DFT results

HSE06 + one-dimensional multiphonon theory run on monoclinic hafnium oxide, Hf vacancy defect complexed with a substitutional W impurity at the Hf site (Vac_Hf–W_Hf), overall spin moment 2 μB when the defect charge is +2, 1 μB when it is +1 (remark: the same atoms are lower as another defect; the pair isn't bound at some charges; the host also self-traps holes; from an extrapolated curve; such values missed their lab check badly, and real capture can be far faster) finished: direct non-radiative multiphonon capture cross-section for holes at 300 K, defect initially in charge state +1 = 2.2e-18 cm², direct non-radiative multiphonon capture cross-section for holes at 150 K, defect initially in charge state +1 = 1.7e-19 cm², direct non-radiative multiphonon capture cross-section for holes at 450 K, defect initially in charge state +1 = 7.2e-18 cm², hole trapping coefficient at 300 K via direct multiphonon emission, trap charge state +1 prior to capture = 1.4e-11 cm³/s, local Arrhenius activation energy of the cross-section for capturing a hole at charge +1, near 300 K = 0.08 eV
r2SCAN + one-dimensional multiphonon theory with HSE06 coupling run on zincite (zinc oxide), substitutional C impurity at the O site (C_O), overall spin moment 0 μB when the defect charge is +4, 1 μB when it is +3 (remark: the same atoms are lower as another defect; one charge is never the lowest (negative U); an unsure charge correction; from an extrapolated curve; near or past the s-wave limit, so it only shows fast capture; such values missed their lab check badly, and real capture can be far faster) finished: direct non-radiative multiphonon capture cross-section for electrons at 300 K, defect initially in charge state +4 = 1.4e-11 cm²